Computed values

## methylated amorphous SiO₂ with 2.8 Si-CH₃/nm² and 1.4 OH/nm² (model of SiOCH), reaction O-H* + Ru(EtCp)2 → O-Ru(EtCp)* + EtCpH (Ru(EtCp)2 = bis(ethylcyclopentadienyl)ruthenium) at a full inhibitor layer of benzoic acid (bound by PhCOOH + OH* → C7H5O2* + H2O; 0.7 per nm²), 1.45 nm² supercell
optB88-vdW//r²SCAN+rVV10 results
remark: not checked against measurements; an unconfirmed saddle; one patch of a glass that a learned potential made; the slab may have a lower form
E_TS − E(separated reactants): 1.20 eV
activation barrier from the adsorbed state: 2.31 eV
change in transition-state energy due to the inhibitor (inhibited − uninhibited, most favorable site on each): 0.39 eV